First-principles data

Ga3BN4 in Cm | r2SCAN | calculated Kane energy of the transition across the least direct gap 2.93 eV
ZnTaNbO6 in P1, gap: HSE06, wavelength: 589, thickness: 500 | r2SCAN | calculated Kane energy of the transition across the least direct gap 0.24 eV
Cd2AsI in Pmn21 | r2SCAN+rVV10 | calculated Kane energy of the transition across the least direct gap 2.06 eV
δ-gallium(II) selenide in P6_3mc | r2SCAN | calculated Kane energy of the transition across the least direct gap 3.19 eV
ZrMo6S8 in P-1 | r2SCAN | calculated Kane energy of the transition across the least direct gap 0.11 eV
delafossite cuprous ferrite in R-3m, gap: HSE06, wavelength: 589, thickness: 30 | r2SCAN+U | calculated Kane energy of the transition across the least direct gap 0.27 eV
LiCa3Mg5P5S in P3m1 | r2SCAN | calculated Kane energy of the transition across the least direct gap 0.06 eV
Ti2O3 (titanium sesquioxide) in Cc | r2SCAN+U | calculated Kane energy of the transition across the least direct gap 0.08 eV | calculated height of the onset of absorption above the band gap 0.06 eV | birefringence at 589 nm 0.332 | refractive index at 589 nm 2.29
In2GaSiS3 in P-3m1 | r2SCAN | calculated Kane energy of the transition across the least direct gap 2.33 eV
Hg2TaNbO6 in P1 | r2SCAN | calculated Kane energy of the transition across the least direct gap 2.87 eV
Ca2FeOsO6 in Pca21 | r2SCAN+U | calculated Kane energy of the transition across the least direct gap 0.05 eV | calculated height of the onset of absorption above the band gap 0.04 eV | birefringence at 589 nm 0.704 | refractive index at 589 nm 2.60
KTaSeS in P6_3mc | r2SCAN+rVV10 | calculated Kane energy of the transition across the least direct gap 3.77 eV
AlSbO4 (aluminum antimonate) in Cmm2, gap: G0W0, wavelength: 589, thickness: 500 | r2SCAN | calculated Kane energy of the transition across the least direct gap 0.00 eV
Pb2ZnO3 in Cmc2_1 | r2SCAN | calculated Kane energy of the transition across the least direct gap 1.56 eV
rhombohedral lead scandium niobate in R3 | r2SCAN | calculated Kane energy of the transition across the least direct gap 1.93 eV
AgInS2 (AIS) in R-3m | r2SCAN+rVV10 | calculated Kane energy of the transition across the least direct gap 0.00 eV
AlNbO3 in P-6m2 | r2SCAN+rVV10 | calculated Kane energy of the transition across the least direct gap 2.62 eV
Ga8Sn3Te17 in Pm | r2SCAN+rVV10 | calculated Kane energy of the transition across the least direct gap 0.20 eV
SrLaTaVO6 in Pc | r2SCAN+U | calculated Kane energy of the transition across the least direct gap 0.06 eV | calculated height of the onset of absorption above the band gap 0.31 eV | birefringence at 589 nm 0.436 | refractive index at 589 nm 2.94
Na4HgP2 in R-3m | r2SCAN | calculated Kane energy of the transition across the least direct gap 0.01 eV
Ge11S14 in Amm2 | r2SCAN+D4 | calculated Kane energy of the transition across the least direct gap 1.54 eV
TcBr3 in Pmmn | r2SCAN+rVV10 | calculated Kane energy of the transition across the least direct gap 0.01 eV
orthorhombic gadolinium nickelate, gap: HSE06, wavelength: 633, thickness: 200 | r2SCAN+U | calculated Kane energy of the transition across the least direct gap 0.87 eV
CrNbO4 (chromium niobate) in I4_1md, gap: HSE06, wavelength: 193, thickness: 500 | r2SCAN+U | calculated Kane energy of the transition across the least direct gap 0.00 eV
Tl4MgNb2O8 in P-31m | r2SCAN | calculated Kane energy of the transition across the least direct gap 0.54 eV
KCuFe(PO4)2 in P2_1/c | r2SCAN+U | calculated Kane energy of the transition across the least direct gap 0.02 eV | calculated height of the onset of absorption above the band gap 0.04 eV | birefringence at 589 nm 0.118 | refractive index at 589 nm 1.93
Sr2AuO3 in C2/m | r2SCAN | calculated Kane energy of the transition across the least direct gap 2.22 eV
TlLaMo2O8 in I-4 | r2SCAN | calculated Kane energy of the transition across the least direct gap 0.16 eV
BaLu2O4 in Pnma | r2SCAN | calculated Kane energy of the transition across the least direct gap 0.00 eV
AlCr12Rh7O48 in P1 | r2SCAN+U | calculated Kane energy of the transition across the least direct gap 0.00 eV | calculated height of the onset of absorption above the band gap 0.14 eV | birefringence at 589 nm 0.169 | refractive index at 589 nm 2.99
CuNb2HS4 in Pmma, gap: HSE06, wavelength: 589, thickness: 30 | r2SCAN | calculated Kane energy of the transition across the least direct gap 0.70 eV
K2Te2 in Pbam | r2SCAN+rVV10 | calculated Kane energy of the transition across the least direct gap 0.00 eV